crystal & space group & system & method & result \\
\hline
Rb2HfCl6 & P-3m1 & on the lattice of Rb2TiCl6 & G0W0+BSE & binding energy of the lowest direct exciton 1.883 eV; energy of the lowest bright exciton 5.654 eV; refractive index at 589 nm with excitons 1.746 \\
InSbS4 & I-4 & - & GGA-PBEsol & static dielectric constant 11 \\
Y-Zr-Ni-Al compound YZrNi4Al2 & P-6m2 & - & r2SCAN+rVV10 & density of states within about 0.2 eV of the Fermi level 0.691 states/eV per atom \\
MgAg2SbS4 & I-42m & on the lattice of MgCu2SbS4 & HSE & density of states within about 0.2 eV of the Fermi level 0.301 states/eV per atom \\